Relaxed structures from a DFT study of interstitial Li at the C core of the Frank partial of vacancy type in SiC (P63mc)

They can include metastable forms and reference structures, such as a clean host or a free molecule. Learned potentials proposed many of the starting structures, and made any amorphous part.

The defect in the dipole's cell (C360LiSi360, charge -1), relaxed in r2SCAN:
721
Lattice="15.9459 -19.0004 0.0069 16.0182 19.0004 0.1043 0 0 12.3107" pbc="T T T"
C 14.195 -6.486 0.045
Si 24.8 -8.03 0.066
C 19.48 -6.544 0.062
Si 15.982 -5.926 0.059
Si 21.237 -5.857 0.066
C 16.028 -4.058 0.087
C 21.251 -3.998 0.079
C 10.708 -3.709 0.06
Si 17.796 -3.433 0.088
Si 12.55 -3.336 0.09
C 17.867 -1.564 0.111
Si 16.132 -0.933 0.129
Si 21.35 -0.898 0.101
C 16.11 0.931 0.148
C 21.238 0.919 0.141
Si 19.526 1.543 0.131
C 8.987 2.869 0.113
C 14.289 3.411 0.142
C 19.488 3.418 0.114
Si 10.74 3.753 0.142
Si 21.257 3.965 0.104
Si 16.034 4.055 0.126
C 10.69 5.609 0.108
Si 7.129 5.767 0.06
C 21.279 5.839 0.092
C 16.01 5.93 0.106
Si 12.463 6.38 0.108
Si 17.775 6.564 0.098
C 7.13 7.664 0.062
C 12.469 8.257 0.091
C 17.769 8.46 0.084
Si 10.663 8.691 0.083
Si 15.994 9.075 0.085
C 10.664 10.568 0.068
C 12.688 -1.51 0.166
Si 10.981 -0.871 0.219
Si 14.384 1.551 0.178
C 11.039 0.919 0.276
Si 9.228 1.03 0.381
Si 6.439 0.144 1.191
C 4.487 -0.373 1.347
C 7.998 -3.327 1.407
Si 4.452 -2.331 1.428
Si 0.776 0.318 1.448
C 16.772 -16.753 1.487
C 18.616 -14.187 1.526
C 13.239 -14.035 1.518
Si 15.029 -13.485 1.524
Si 20.406 -13.504 1.548
C 15.046 -11.567 1.547
C 9.734 -11.1 1.527
Si 13.286 -10.821 1.542
C 7.946 -8.392 1.507
Si 11.514 -8.149 1.541
C 6.165 -5.682 1.481
Si 7.972 -5.238 1.465
C 2.625 -2.909 1.459
Li 4.565 1.565 1.469
C 6.353 2.326 1.473
Si 2.607 2.915 1.48
C 20.403 -11.584 1.573
Si 18.607 -10.989 1.562
C 18.599 -9.094 1.578
C 13.267 -8.928 1.556
C 23.926 -8.742 1.603
Si 16.829 -8.452 1.574
Si 22.12 -8.297 1.593
C 16.844 -6.566 1.595
C 22.118 -6.435 1.604
C 11.519 -6.265 1.556
Si 18.611 -5.931 1.603
Si 13.34 -5.831 1.586
Si 23.866 -5.699 1.605
C 18.644 -4.063 1.623
C 13.396 -3.982 1.625
C 23.842 -3.886 1.608
Si 15.183 -3.416 1.631
Si 20.398 -3.397 1.622
Si 9.819 -3.016 1.602
Si 25.486 -2.951 1.606
C 29.111 -2.934 1.596
C 20.484 -1.544 1.639
Si 24.216 -1.066 1.599
C 30.901 -0.307 1.578
C 25.292 0.466 1.562
Si 27.186 0.527 1.584
C 27.375 2.523 1.603
Si 29.183 3.026 1.604
Si 8.051 3.328 1.627
C 22.097 3.349 1.643
Si 23.884 3.78 1.611
C 8.031 5.229 1.614
C 23.937 5.64 1.615
C 18.641 5.928 1.638
Si 25.755 5.995 1.622
Si 9.785 6.108 1.639
Si 15.129 6.536 1.643
Si 20.422 6.492 1.63
C 9.8 7.987 1.625
Si 7.987 8.387 1.604
C 15.123 8.423 1.627
C 20.419 8.382 1.619
Si 23.995 8.712 1.618
Si 13.331 8.945 1.627
Si 18.658 9.067 1.62
C 13.319 10.843 1.611
C 18.642 10.97 1.607
Si 11.51 11.309 1.607
Si 22.203 11.402 1.605
Si 16.858 11.626 1.607
C 11.494 13.221 1.6
C 16.84 13.55 1.594
Si 13.214 14.093 1.597
Si 18.636 14.16 1.585
Si 14.966 16.752 1.58
C 15.272 -1.553 1.669
Si 13.549 -0.914 1.701
Si 18.73 -0.932 1.65
C 13.558 0.927 1.729
C 18.671 0.928 1.67
Si 22.192 1.48 1.689
Si 16.949 1.561 1.682
C 11.676 3.323 1.692
C 16.89 3.439 1.665
Si 13.412 3.992 1.678
Si 18.645 4.047 1.653
C 13.371 5.843 1.65
C 9.946 -1.18 1.787
Si 11.826 1.508 1.789
C 8.762 -0.076 2.038
C 7.289 -0.588 2.625
Si 7.184 -2.537 2.909
C 14.045 -16.692 3.035
Si 15.86 -16.096 3.038
Si 8.848 -7.858 3.045
C 8.833 -5.955 3.022
Si 5.312 -4.964 3.014
C 5.345 -3.011 2.977
C 1.698 -0.341 2.983
Si 3.51 0.24 2.995
C 3.585 2.234 3.01
C 15.917 -14.171 3.059
Si 17.706 -13.545 3.074
Si 12.382 -13.298 3.061
C 17.719 -11.632 3.096
C 12.389 -11.381 3.077
Si 15.941 -10.964 3.091
Si 21.266 -10.875 3.122
Si 10.637 -10.574 3.069
C 15.936 -9.071 3.107
C 21.253 -8.993 3.127
C 10.602 -8.678 3.075
Si 14.178 -8.364 3.101
Si 19.474 -8.428 3.123
Si 24.8 -8.03 3.144
C 14.195 -6.486 3.122
C 19.481 -6.545 3.14
C 24.8 -6.164 3.144
Si 15.982 -5.926 3.137
Si 21.237 -5.857 3.144
Si 10.662 -5.575 3.094
Si 26.518 -5.249 3.145
C 10.707 -3.708 3.138
Si 22.991 -3.303 3.147
C 26.49 -3.326 3.144
Si 28.156 -2.323 3.135
C 23.15 -1.419 3.146
C 28.081 -0.271 3.124
Si 29.955 0.352 3.123
Si 24.454 1.26 3.089
Si 5.44 2.975 3.085
C 24.711 3.099 3.143
Si 26.541 3.318 3.146
C 5.387 4.896 3.087
Si 7.129 5.766 3.145
C 7.13 7.663 3.141
C 10.664 10.568 3.147
C 21.304 10.839 3.146
C 15.974 10.979 3.149
Si 14.174 11.553 3.148
Si 19.539 11.574 3.144
C 14.146 13.493 3.137
C 19.528 13.499 3.127
Si 15.924 14.18 3.132
C 15.9 16.109 3.119
Si 17.715 16.729 3.104
C 16.028 -4.058 3.165
C 21.251 -3.998 3.157
Si 17.795 -3.433 3.166
Si 12.549 -3.336 3.168
C 17.867 -1.564 3.189
C 12.686 -1.51 3.243
Si 16.132 -0.933 3.207
Si 21.35 -0.898 3.179
C 16.11 0.931 3.225
C 21.238 0.919 3.218
Si 19.526 1.543 3.209
C 8.985 2.868 3.191
C 14.289 3.411 3.219
C 19.488 3.418 3.192
Si 10.738 3.752 3.22
Si 21.257 3.965 3.182
Si 16.034 4.055 3.203
C 26.609 5.25 3.159
C 10.69 5.609 3.186
C 21.279 5.839 3.169
C 16.01 5.93 3.184
Si 23.079 6.314 3.156
Si 12.463 6.379 3.186
Si 17.775 6.564 3.175
C 23.078 8.197 3.156
C 12.469 8.256 3.169
C 17.769 8.46 3.161
Si 10.663 8.691 3.162
Si 21.324 8.942 3.156
Si 15.994 9.075 3.163
Si 10.978 -0.871 3.298
Si 14.384 1.551 3.256
C 11.035 0.919 3.353
Si 9.22 1.026 3.465
Si 6.351 0.221 4.303
Si 7.971 -5.236 4.545
C 7.997 -3.327 4.488
C 2.626 -2.911 4.537
Si 4.453 -2.329 4.513
C 4.489 -0.376 4.451
Si 0.77 0.319 4.539
C 16.786 -16.755 4.563
C 18.621 -14.199 4.602
C 13.239 -14.035 4.596
Si 15.029 -13.485 4.603
Si 20.403 -13.501 4.636
C 15.045 -11.567 4.625
C 9.734 -11.1 4.605
Si 18.607 -10.988 4.641
Si 13.286 -10.821 4.62
C 13.267 -8.928 4.634
C 7.946 -8.392 4.584
Si 11.514 -8.149 4.619
C 11.519 -6.265 4.633
C 6.165 -5.682 4.559
C 25.291 0.466 4.64
C 6.358 2.291 4.57
Si 2.656 2.881 4.565
C 20.402 -11.581 4.653
C 18.599 -9.093 4.656
C 23.926 -8.742 4.681
Si 16.829 -8.452 4.652
Si 22.12 -8.297 4.672
C 16.843 -6.565 4.673
C 22.117 -6.435 4.682
Si 18.611 -5.931 4.681
Si 13.34 -5.831 4.663
Si 23.866 -5.699 4.683
C 18.644 -4.063 4.7
C 13.396 -3.982 4.703
C 23.842 -3.886 4.686
Si 15.183 -3.416 4.709
Si 20.398 -3.397 4.699
Si 9.817 -3.014 4.681
Si 25.486 -2.951 4.684
C 29.111 -2.934 4.674
C 15.271 -1.553 4.746
C 20.484 -1.544 4.717
Si 24.216 -1.066 4.677
Si 18.73 -0.932 4.728
C 30.897 -0.308 4.658
Si 27.186 0.527 4.662
C 18.671 0.928 4.748
C 27.375 2.523 4.681
Si 29.183 3.026 4.683
Si 8.05 3.318 4.712
C 22.097 3.349 4.721
C 16.89 3.439 4.742
Si 23.884 3.78 4.688
Si 18.645 4.047 4.73
C 8.032 5.224 4.693
C 23.937 5.64 4.693
C 13.371 5.843 4.728
C 18.641 5.928 4.715
Si 25.755 5.995 4.699
Si 9.784 6.106 4.718
Si 15.129 6.536 4.721
Si 20.422 6.492 4.707
C 9.8 7.986 4.703
Si 7.986 8.385 4.684
C 15.123 8.423 4.705
C 20.419 8.382 4.696
Si 23.995 8.711 4.696
Si 13.331 8.945 4.705
Si 18.658 9.067 4.698
C 13.319 10.844 4.689
C 18.642 10.97 4.685
Si 11.51 11.309 4.685
Si 22.203 11.403 4.683
Si 16.858 11.627 4.685
C 11.494 13.221 4.678
C 16.84 13.55 4.672
Si 13.214 14.093 4.675
Si 18.636 14.161 4.664
Si 14.966 16.752 4.66
Si 13.548 -0.914 4.779
C 13.557 0.927 4.806
Si 22.192 1.48 4.766
Si 16.949 1.561 4.759
C 11.676 3.323 4.769
Si 13.411 3.991 4.755
C 9.943 -1.179 4.867
Si 11.824 1.508 4.867
C 8.757 -0.069 5.114
C 7.276 -0.564 5.687
Si 7.179 -2.521 5.981
Si 3.557 0.3 6.02
C 14.047 -16.691 6.112
Si 15.868 -16.098 6.112
C 15.917 -14.171 6.136
Si 17.71 -13.553 6.148
Si 12.382 -13.298 6.139
Si 10.637 -10.574 6.146
Si 8.848 -7.858 6.123
C 8.833 -5.955 6.1
Si 5.312 -4.962 6.092
C 5.346 -3.013 6.056
C 1.718 -0.328 6.055
C 3.589 2.235 6.085
Si 5.404 2.914 6.115
C 17.72 -11.635 6.172
C 12.388 -11.381 6.155
Si 15.942 -10.966 6.168
Si 21.267 -10.876 6.2
C 15.937 -9.072 6.185
C 21.253 -8.993 6.205
C 10.602 -8.678 6.152
Si 14.178 -8.364 6.178
Si 19.474 -8.428 6.201
Si 24.8 -8.03 6.222
C 14.196 -6.486 6.2
C 19.481 -6.545 6.217
C 24.8 -6.164 6.222
Si 15.982 -5.926 6.214
Si 21.237 -5.857 6.222
Si 10.661 -5.575 6.171
Si 26.518 -5.249 6.223
C 16.028 -4.058 6.243
C 21.251 -3.998 6.235
C 10.707 -3.708 6.216
Si 17.795 -3.433 6.243
Si 12.549 -3.336 6.246
Si 22.991 -3.303 6.225
C 26.49 -3.326 6.222
Si 28.156 -2.323 6.213
C 23.149 -1.419 6.223
C 28.08 -0.271 6.202
Si 29.954 0.352 6.202
Si 24.454 1.26 6.167
C 24.711 3.099 6.22
Si 26.541 3.318 6.224
C 5.385 4.875 6.159
C 26.609 5.25 6.237
Si 7.121 5.755 6.22
C 21.278 5.839 6.247
Si 23.079 6.314 6.234
C 7.129 7.659 6.218
C 23.078 8.197 6.234
C 12.469 8.256 6.247
C 17.769 8.46 6.239
Si 10.663 8.69 6.24
Si 21.323 8.942 6.234
Si 15.994 9.075 6.241
C 10.664 10.568 6.224
C 21.304 10.839 6.223
C 15.974 10.979 6.227
Si 14.175 11.554 6.226
Si 19.539 11.575 6.222
C 14.147 13.494 6.215
C 19.528 13.499 6.205
Si 15.926 14.184 6.21
C 15.904 16.114 6.197
Si 17.722 16.744 6.181
C 17.867 -1.564 6.266
C 12.686 -1.51 6.321
Si 16.132 -0.933 6.284
Si 21.35 -0.898 6.256
C 16.11 0.931 6.303
C 21.238 0.919 6.296
Si 19.526 1.543 6.286
Si 14.383 1.55 6.333
C 8.991 2.867 6.271
C 14.289 3.411 6.297
C 19.488 3.418 6.269
Si 10.738 3.751 6.299
Si 21.257 3.965 6.259
Si 16.034 4.055 6.281
C 10.69 5.608 6.264
C 16.01 5.93 6.261
Si 12.462 6.379 6.264
Si 17.775 6.564 6.253
Si 10.978 -0.87 6.375
C 11.036 0.919 6.431
Si 9.22 1.025 6.542
Si 6.352 0.228 7.378
C 4.492 -0.362 7.512
C 16.786 -16.753 7.642
C 6.166 -5.682 7.637
Si 7.971 -5.234 7.62
C 7.997 -3.322 7.562
C 2.628 -2.907 7.614
Si 4.453 -2.316 7.583
Si 0.781 0.321 7.606
C 6.351 2.286 7.634
Si 2.659 2.88 7.635
C 18.621 -14.199 7.681
C 13.239 -14.035 7.673
Si 15.03 -13.486 7.68
Si 20.406 -13.511 7.704
C 15.046 -11.567 7.702
C 20.403 -11.585 7.729
C 9.734 -11.1 7.682
Si 18.608 -10.991 7.717
Si 13.286 -10.821 7.697
C 18.599 -9.094 7.733
C 13.267 -8.928 7.711
Si 16.83 -8.453 7.73
C 7.946 -8.393 7.662
Si 22.12 -8.297 7.749
Si 11.514 -8.149 7.697
C 11.52 -6.265 7.711
Si 13.34 -5.831 7.741
C 30.9 -0.307 7.734
C 25.291 0.466 7.717
Si 27.186 0.527 7.74
C 16.842 13.552 7.75
Si 18.637 14.165 7.741
Si 14.968 16.755 7.736
C 23.926 -8.743 7.758
C 16.844 -6.566 7.75
C 22.118 -6.434 7.759
Si 18.611 -5.931 7.758
Si 23.866 -5.699 7.76
C 18.644 -4.063 7.778
C 13.396 -3.982 7.78
C 23.842 -3.886 7.763
Si 15.183 -3.416 7.786
Si 20.398 -3.397 7.777
Si 9.817 -3.013 7.758
Si 25.486 -2.95 7.762
C 29.111 -2.933 7.752
C 15.272 -1.553 7.823
C 20.484 -1.544 7.794
Si 24.216 -1.066 7.755
Si 18.73 -0.932 7.805
C 18.671 0.928 7.825
Si 22.192 1.48 7.844
Si 16.949 1.56 7.837
C 27.376 2.523 7.759
Si 29.185 3.026 7.76
Si 8.042 3.314 7.782
C 11.679 3.322 7.847
C 22.097 3.349 7.798
C 16.89 3.439 7.82
Si 23.884 3.781 7.766
Si 13.413 3.991 7.833
Si 18.645 4.047 7.808
C 8.031 5.222 7.77
C 23.937 5.64 7.77
C 13.372 5.843 7.805
C 18.641 5.928 7.793
Si 25.755 5.995 7.777
Si 9.782 6.104 7.795
Si 15.13 6.536 7.798
Si 20.422 6.492 7.785
C 9.799 7.985 7.78
Si 7.985 8.383 7.76
C 15.123 8.423 7.783
C 20.419 8.382 7.774
Si 23.995 8.711 7.773
Si 13.332 8.945 7.782
Si 18.658 9.067 7.775
C 13.319 10.844 7.767
C 18.642 10.97 7.763
Si 11.51 11.309 7.762
Si 22.204 11.403 7.76
Si 16.859 11.628 7.763
C 11.495 13.221 7.755
Si 13.215 14.094 7.753
C 9.945 -1.18 7.945
Si 13.549 -0.914 7.856
C 13.559 0.927 7.884
Si 11.826 1.507 7.943
C 8.758 -0.07 8.193
C 7.278 -0.564 8.763
C 5.346 -3.012 9.128
Si 7.18 -2.521 9.056
C 1.72 -0.327 9.13
Si 3.56 0.301 9.076
C 14.048 -16.691 9.19
Si 15.869 -16.097 9.187
C 15.918 -14.171 9.214
Si 17.71 -13.552 9.222
Si 12.382 -13.298 9.216
C 12.388 -11.381 9.233
Si 15.942 -10.966 9.245
Si 10.637 -10.574 9.224
C 10.602 -8.678 9.23
Si 8.848 -7.858 9.2
C 8.834 -5.955 9.176
Si 10.662 -5.575 9.249
Si 5.313 -4.961 9.167
Si 24.453 1.26 9.245
C 3.59 2.236 9.164
Si 5.405 2.915 9.173
C 5.385 4.876 9.234
C 17.72 -11.635 9.25
Si 21.267 -10.875 9.274
C 15.937 -9.072 9.262
C 21.253 -8.993 9.282
Si 14.178 -8.364 9.256
Si 19.474 -8.428 9.277
Si 24.8 -8.03 9.299
C 14.196 -6.486 9.277
C 19.481 -6.544 9.295
C 24.8 -6.164 9.299
Si 15.982 -5.926 9.292
Si 21.237 -5.857 9.299
Si 26.518 -5.249 9.3
C 16.029 -4.058 9.32
C 21.251 -3.998 9.312
C 10.708 -3.709 9.293
Si 17.796 -3.433 9.321
Si 12.55 -3.336 9.323
Si 22.991 -3.303 9.303
C 26.49 -3.326 9.299
Si 28.157 -2.322 9.29
C 17.867 -1.564 9.344
C 23.149 -1.419 9.301
Si 21.35 -0.898 9.334
C 28.081 -0.27 9.279
Si 29.955 0.353 9.276
C 8.993 2.867 9.342
C 24.711 3.099 9.298
Si 26.541 3.318 9.301
C 19.488 3.418 9.347
Si 21.257 3.965 9.337
C 26.609 5.25 9.314
C 10.691 5.608 9.34
Si 7.121 5.756 9.294
C 21.278 5.839 9.325
C 16.01 5.93 9.339
Si 23.079 6.314 9.312
Si 12.463 6.379 9.34
Si 17.775 6.564 9.331
C 7.129 7.659 9.296
C 23.078 8.197 9.311
C 12.469 8.256 9.324
C 17.769 8.46 9.317
Si 10.663 8.69 9.316
Si 21.323 8.942 9.311
Si 15.994 9.075 9.318
C 10.664 10.568 9.301
C 21.305 10.839 9.301
C 15.974 10.979 9.304
Si 14.175 11.555 9.303
Si 19.539 11.576 9.299
C 14.147 13.494 9.293
C 19.529 13.5 9.282
Si 15.926 14.185 9.287
C 15.905 16.115 9.274
Si 17.723 16.745 9.255
C 12.687 -1.511 9.398
Si 16.132 -0.933 9.361
C 16.11 0.931 9.381
C 21.238 0.919 9.374
Si 19.525 1.543 9.364
Si 14.384 1.55 9.41
C 14.29 3.411 9.375
Si 10.74 3.751 9.374
Si 16.034 4.055 9.359
Si 10.98 -0.871 9.452
C 11.039 0.918 9.509
Si 9.224 1.026 9.616
Si 6.358 0.224 10.447
C 7.999 -3.327 10.637
C 4.494 -0.37 10.575
C 16.787 -16.754 10.721
C 7.946 -8.392 10.739
C 6.165 -5.682 10.714
Si 7.972 -5.237 10.697
C 2.627 -2.909 10.69
Si 4.455 -2.325 10.654
Si 0.776 0.32 10.675
C 6.362 2.294 10.696
Si 2.658 2.882 10.704
C 18.621 -14.198 10.759
C 13.239 -14.035 10.751
Si 15.029 -13.485 10.756
Si 20.403 -13.499 10.771
C 15.046 -11.567 10.78
C 20.402 -11.579 10.804
C 9.734 -11.1 10.76
Si 18.607 -10.987 10.793
Si 13.286 -10.821 10.775
C 18.598 -9.092 10.811
C 13.267 -8.928 10.789
C 23.926 -8.742 10.835
Si 16.829 -8.452 10.807
Si 22.12 -8.297 10.826
Si 11.514 -8.149 10.774
C 16.843 -6.565 10.828
C 22.118 -6.435 10.837
C 11.519 -6.265 10.788
Si 18.611 -5.931 10.836
Si 13.34 -5.831 10.818
Si 23.866 -5.699 10.838
C 23.842 -3.886 10.841
Si 9.819 -3.015 10.834
Si 25.486 -2.95 10.839
C 29.111 -2.933 10.829
Si 24.216 -1.066 10.832
C 30.899 -0.307 10.81
C 25.291 0.466 10.795
Si 27.186 0.527 10.817
C 27.375 2.523 10.836
Si 29.183 3.026 10.836
Si 23.884 3.78 10.844
C 8.034 5.225 10.846
C 23.937 5.64 10.848
Si 7.986 8.385 10.835
C 13.319 10.844 10.844
C 18.642 10.97 10.84
Si 11.51 11.309 10.839
Si 22.203 11.403 10.838
Si 16.859 11.627 10.84
C 11.495 13.221 10.833
C 16.841 13.551 10.827
Si 13.215 14.093 10.83
Si 18.637 14.162 10.817
Si 14.967 16.753 10.812
C 18.644 -4.063 10.856
C 13.396 -3.982 10.858
Si 15.183 -3.416 10.864
Si 20.398 -3.397 10.855
C 15.272 -1.553 10.901
C 20.484 -1.544 10.872
Si 13.55 -0.915 10.933
Si 18.73 -0.932 10.883
C 18.671 0.928 10.903
Si 22.192 1.48 10.922
Si 16.949 1.56 10.915
Si 8.054 3.32 10.853
C 11.677 3.323 10.925
C 22.097 3.349 10.876
C 16.89 3.439 10.898
Si 13.412 3.992 10.911
Si 18.645 4.047 10.886
C 13.372 5.843 10.883
C 18.641 5.928 10.871
Si 25.755 5.995 10.855
Si 9.784 6.106 10.871
Si 15.129 6.536 10.876
Si 20.422 6.492 10.863
C 9.8 7.987 10.857
C 15.123 8.423 10.86
C 20.419 8.382 10.852
Si 23.995 8.712 10.851
Si 13.332 8.945 10.859
Si 18.658 9.067 10.853
C 9.948 -1.181 11.022
C 13.559 0.927 10.962
Si 11.827 1.508 11.02
C 8.765 -0.075 11.27
C 7.292 -0.578 11.828
Si 7.183 -2.54 12.131
Si 3.533 0.255 12.111
Si 5.312 -4.964 12.246
C 5.345 -3.011 12.207
C 1.709 -0.335 12.203
C 3.592 2.241 12.238
Si 5.446 2.979 12.201
C 14.045 -16.691 12.266
Si 15.861 -16.096 12.26
C 15.917 -14.17 12.291
Si 17.707 -13.545 12.296
Si 12.382 -13.297 12.293
C 17.719 -11.632 12.327
C 12.389 -11.381 12.31
Si 15.941 -10.964 12.323
Si 10.637 -10.574 12.301
C 15.936 -9.071 12.34
C 10.602 -8.678 12.308
Si 14.178 -8.364 12.334
Si 8.848 -7.858 12.278
C 8.833 -5.955 12.254
Si 10.662 -5.576 12.327
Si 24.454 1.26 12.323
C 5.388 4.899 12.304
Si 17.718 16.734 12.332
Si 21.266 -10.875 12.352
C 21.253 -8.993 12.36
Si 19.474 -8.428 12.355
C 24.8 -6.164 12.377
Si 26.518 -5.249 12.378
Si 22.991 -3.303 12.38
C 26.49 -3.326 12.377
Si 28.157 -2.323 12.368
C 23.149 -1.419 12.379
C 28.081 -0.27 12.357
Si 29.955 0.352 12.354
C 24.711 3.099 12.376
Si 26.541 3.318 12.379
C 26.609 5.25 12.392
Si 23.079 6.314 12.389
C 23.078 8.197 12.389
Si 21.324 8.942 12.389
C 21.304 10.839 12.379
C 15.974 10.979 12.382
Si 14.174 11.554 12.381
Si 19.539 11.575 12.376
C 14.147 13.493 12.37
C 19.528 13.499 12.36
Si 15.925 14.182 12.364
C 15.902 16.112 12.351
